{"compound": "gas-phase reaction WCl5 + Si(NH2)3 → WCl4 + SiCl(NH2)3", "system": "second reactant: a molecular model of a K centre, which is a threefold Si with an unpaired electron; surface modeled: silicon nitride", "method": "ωB97X-D3(BJ)", "bond length r(W–Cl) (reactant 1, reacting bond) [angstrom]": 2.30, "MBO(W–Cl) for the reacting bond in the first reactant": 1.10, "net charge on the W atom in reactant 1 by Hirshfeld partitioning [e]": 0.51}
{"compound": "InGaZnO4", "space_group": "P2/m, No. 10", "system": "sulfur dopant on an oxygen site, cations ordered, O site, first shell of 1 Ga + 3 In with mean distance 2.15 Å, m_tot = 0 μB at q = +6 and 1 μB at q = +5, metastable (not lowest-energy) state at q = +6", "method": "HSE06", "remark": "it has rearranged away from the named sites; the same atoms are lower as another defect; one charge is never the lowest (negative U); an unsure charge correction", "generalised configuration coordinate offset ΔQ between the +6 and +5 charge states [amu^½ Å]": 5.50, "max. atomic displacement, +6/+5 [angstrom]": 0.44}
{"compound": "elementary step SiBrCl* + * → SiBr* + Cl* on tetragonal WSi2(112) with Si termination", "method": "harmonic transition-state theory on r2SCAN+rVV10//rev-vdW-DF2", "remark": "the same calculation in rev-vdW-DF2 missed its lab check on barriers", "log₁₀ of the forward rate constant k_f (s⁻¹) at 200 °C": 8.8, "log₁₀ of the forward rate constant k_f (s⁻¹) at 300 °C": 9.5, "log₁₀ of the forward rate constant k_f (s⁻¹) at 400 °C": 9.9, "base-10 logarithm of the per-site reverse rate constant in s⁻¹ at 300 °C and unit coverages": 6.5}
{"compound": "amorphous Al2O3 with 7.2 OH per nm²", "system": "reaction GeH4 → GeH3* + H*, 1.11 nm² cell", "method": "ωB97M-V//r2SCAN+rVV10", "remark": "r2SCAN+rVV10 missed its lab check on barriers; includes a surface proton's move; one patch of a glass that a learned potential made; the slab has a lower form", "activation energy from the adsorbed state [eV]": 1.54}
{"compound": "tetragonal P42/nmc phase of HfO2 with Sn on 6.25% of the cation sublattice and charge-uncompensated vacancies on 1.56% of the O sublattice", "system": "fully relaxed Hf30Sn2O63 supercell, one special quasi-random structure", "method": "LDA", "remark": "not checked against measurements; the tetragonal cell is distorted, and is tetragonal only on average", "smallest pseudocubic lattice constant [angstrom]": 5.019, "intermediate-length cell edge in the pseudocubic setting [angstrom]": 5.025, "longest edge of the pseudocubic cell [angstrom]": 5.120}
{"compound": "aqueous conversion of [Ga(NO2)(H2O)5]²⁺ (octahedral, singlet, ligand bound by 1 O) to [Ga(NO2)(H2O)5]²⁺ (octahedral, singlet, ligand bound by 1 N)", "system": "ligand, in any protonation state: nitrite", "method": "ωB97M-V/SMD//B3LYP-D4 with no outer waters", "remark": "not checked against measurements", "standard Gibbs energy change at 25 °C [kJ/mol]": 22.0}
{"compound": "reaction Al(Me-amd)* → Al* + Me-amd* on Al/Rh-terminated RhAl(110)", "system": "Me-amd: N,N'-dimethylacetamidinate", "method": "harmonic transition-state theory on rev-vdW-DF2", "remark": "this method missed its lab check on barriers; DFT didn't follow the whole path", "log₁₀ of the forward rate constant k_f (s⁻¹) at 200 °C": -3.2, "log₁₀ of the forward rate constant k_f (s⁻¹) at 300 °C": -0.9, "log₁₀ of the forward rate constant k_f (s⁻¹) at 400 °C": 0.8, "base-10 logarithm of the per-site reverse rate constant in s⁻¹ at 300 °C and unit coverages": 9.4}
{"compound": "baddeleyite-type HfO2", "system": "phosphorus dopant on an oxygen site, minimum-energy configuration at every charge state", "method": "DD-r2SCAN", "remark": "not checked against measurements", "trace of the relaxation volume tensor for q = +1, E_F at the VBM [Å3]": 6.7, "defect relaxation volume in charge state +1 at E_F = E_CBM [Å3]": 8.0, "formation energy shift per percent of tensile biaxial (001) strain, q = +1, at E_F = E_V [meV/%]": -267, "first derivative of the defect formation energy with respect to tensile strain, [100] uniaxial stress, q = +1, Fermi level pinned at the top of the valence band [meV/%]": -44}
{"compound": "amorphous SiO2 with 4.1 OH per nm²", "system": "reaction O-[C3H9Si]* + Ir(acac)3 → O-Ir(acac)2* + [C3H9Si]acac (Ir(acac)3 = tris(acetylacetonato)iridium) at a full inhibitor layer of (dimethylamino)trimethylsilane (bound by SiMe3(NMe2) + H* → SiC3H9* + C2H7N; 2.8 per nm²), less one molecule per cell,, 1.45 nm² cell", "method": "optB88-vdW//r2SCAN+rVV10", "remark": "not checked against measurements; one patch of a glass that a learned potential made; the slab has a lower form", "reaction energy before product desorption, relative to the separated reactants [eV]": 1.25, "overall energy change of reaction from isolated reactants to isolated products [eV]": 2.23}
{"compound": "reaction Ir(EtCp)(chd)(g) + 3/16 chd(g) → Ir(s) + cyclo[C(CHCH3)CHCHCHCH](g) + C6H6(g) + 9/8 CH4(g)", "system": "chd: 1,3-cyclohexadiene", "method": "RPBE//rev-vdW-DF2", "remark": "this method missed its lab check, putting depositions too far uphill", "electronic energy change of the reaction, ΔE [eV]": -1.20, "ΔG_rxn (200 °C, each gas at 1 bar) [eV]": -2.87, "ΔG_rxn (300 °C, each gas at 1 bar) [eV]": -3.18, "ΔG_rxn (400 °C, each gas at 1 bar) [eV]": -3.50}
{"compound": "gas-phase reaction AlH3(NEtMe2) + HF → AlH2F(NEtMe2) + H2", "method": "transition-state theory on ωB97M(2)//PBE0-D3(BJ)", "remark": "not checked against measurements; the reactants first form a complex; the barrier from the reactants' complex may be much higher", "log10(k′/s⁻¹), with k′ the pseudo-first-order rate constant at 100 Pa co-reactant and 200 °C": 1.8, "log10(k′/s⁻¹), with k′ the pseudo-first-order rate constant at 100 Pa co-reactant and 300 °C": 1.9, "log10(k′/s⁻¹), with k′ the pseudo-first-order rate constant at 100 Pa co-reactant and 400 °C": 1.9}
{"compound": "adsorbed Br atom on the Si-terminated TiSi(210) surface (b < c < a)", "method": "rev-vdW-DF2", "nearest surface Ti distance from adsorbate Br [angstrom]": 2.41}
{"compound": "dissociation of WSCl3 into WSCl2 and Cl in the gas phase", "method": "ωB97M-V//ωB97X-D3(BJ)", "remark": "not checked against measurements; a ground state's spin is unsure", "0 K bond dissociation energy [eV]": 3.77}
{"compound": "the reaction SiHCl2* → SiHCl* + Cl* on Rh(111)", "method": "RPBE//rev-vdW-DF2", "remark": "not checked against measurements", "ΔE_rxn (species adsorbed separately) [eV]": -0.51}
{"compound": "gaseous TaI", "method": "PBE0-D3(BJ)", "remark": "spin-orbit coupling is treated only roughly; a ground state's spin is unsure", "Ta-I internuclear separation (center-ligand) [angstrom]": 2.608, "partial charge on the central Ta from IAO population analysis [e]": 0.25, "Q_Bader of the central Ta [e]": 0.49}
{"compound": "β-Ga2O3", "system": "interstitial tungsten atom", "method": "r2SCAN with HSE06 band edges", "remark": "a lower state may be missing; spin-orbit coupling matters here, and is left out; less sure for a partly filled d or f shell; an unsure finite-size correction; the host's gap may be too narrow", "triple donor level (2+/3+) above E_v [eV]": 3.38, "triple donor level (2+/3+) below E_c [eV]": 0.81}